Computed values

r2SCAN+rVV10 predicts that the band of the O-H stretch of OH bonded to Al (one mode per cell) at the reacting site after the step O-H* + MoO2Cl2 → O-MoO2Cl* + HCl on OH/H-terminated AlN(10-10) (one OH on each surface Al, one H on each surface N) (0.9 nm² surface cell) (remark: the product may have lower forms) has a mean bond length ⟨r⟩ of the stretching bonds of 0.960 Å and a Cartesian force constant of the bonded pair projected onto the bond axis of 50.6 eV/Å².
r2SCAN-D4//ωB97X-D3(BJ) predicts that the gas-phase dissociative ionization e⁻ + MgCp(tBu) → MgCp + tBu⁺ + 2 e⁻ (remark: not checked against measurements) has a thermodynamic energy threshold E_thr at 0 K of 8.53 eV.